Calculated properties

orthorhombic NiYSe in Amm2, no. 38 by r2SCAN+rVV10 -> formation energy from the elements -1.19 eV atom⁻¹